| Formula | Space group | Case | Functional | Remark | Result |
|---|---|---|---|---|---|
| Sr2TaNb4O9 | P4/mmm | selenium dopant on an oxygen site (Se_O) (next to 2 Ta), 1 out of 18 | r2SCAN+D3(BJ) | - | substitution energy E_sub 4.27 eV |
| CsClF2 | C2/m | neutral Cl interstitial, 32-atom cell | PBEsol | - | total spin magnetic moment of the cell 1 μB; largest atomic spin magnetic moment 0.489 μB |
| MgCoAs(110) surface | Pnma | 5.0 Å thick film | r2SCAN+rVV10 | doubtful: it includes the strain energy of another functional's geometry | surface energy 1.35 J/m2 |
| BaAg2GeS4(001) surface | I222 | 11.9 Å thick film | HISS | - | ionization potential 6.01 eV |
| Ir2ZnAl(110) surface | Fm-3m | 8.5 Å thick film | r2SCAN+SOC | - | calculated electronic band gap 0.00 eV |
| ordered Ta0.25Nb0.75As0.5P0.5 | C2 | selenium dopant on a phosphorus site (Se_P), dopant: Se, 25% | SCAN | - | density of states within about 0.4 eV of the Fermi energy 0.296 states/eV per atom |
| ordered In0.75Al0.25As(11-20) surface | P3m1 | 6.3 Å thick film | HISS | - | ionization potential 5.90 eV |
| Bi2AsS2(010) surface | C2/m | 4.0 Å thick film | HSE06 | - | electron affinity (EA) 3.70 eV |
| Co4InSe8 | F-43m | bismuth dopant on an indium site (Bi_In), 1 out of 4 | optB88-vdW | - | density of states within about 0.4 eV of the Fermi energy 0.665 states/eV per atom |
| Sc6BiSe3(100) surface | P2_1/m | 10.0 Å thick film | HSE12s | - | WF 3.06 eV |
| K2As3 | Fmmm | barium dopant on a potassium site (Ba_K) (8-fold site), 1 out of 12 | PBEsol | - | substitution energy E_sub -0.79 eV |
| Y2Pd6B | P4/mmm | - | GAM | - | density of states within about 0.4 eV of the Fermi energy 0.386 states/eV per atom |
| IrCo2Al4(0001) surface | R-3m | 12.9 Å thick film | HSE12s | - | calculated electronic band gap 0.00 eV |
| hexagonal Sb2Te | - | phosphorus dopant on a tellurium site (P_Te) (6-fold site), 1 out of 12 | LDA | - | density of states within about 0.4 eV of the Fermi energy 0.196 states/eV per atom |
| BaCuSn | P4/nmm | zirconium dopant on a barium site (Zr_Ba), 1 out of 8 | PET-MAD-S 1.6 (machine-learned potential) | - | substitution energy E_sub 0.50 eV |
| Ta2TiC3 | P-3m1 | neutral carbon-site vacancy (V_C) (site 3 of 4), 48 atoms per supercell | PBEsol+DMFT | - | largest screened d-shell local moment in the paramagnetic phase 0.037 μB; max. d-shell μ_inst 1.516 μB |